Calculated properties

Crystal  Space group  measured  Theory  Electron mobility averaged over all directions at 300 K [cm2/V·s]  Electron mobility perpendicular to the c axis at 300 K [cm2/V·s]  c-axis component of the electron mobility tensor at 300 K [cm2/V·s]  Directionally averaged hole mobility at 300 K [cm2/V·s]  in-plane (ab) hole mobility at 300 K [cm2/V·s]  Hole mobility along the c axis at 300 K [cm2/V·s]
SiC  P-6m2  SiC (4H, P63mc): electron mobility 1000 cm²/(V s) (along c), hole mobility 115 cm²/(V s), hole mobility 120 cm²/(V s) (in the basal plane, 298 K), hole mobility 120 cm²/(V s) (along c, 298 K); SiC (6H, P63mc): electron mobility 400 cm²/(V s) (in the basal plane, donor doping 1e16 cm-3); SiC (α): electron mobility 400 cm²/(V s) (300 K, pure material)  PBEsol on HSE06 bands + spin-orbit coupling  1167  917.4  1666  293.5  372.7  134.9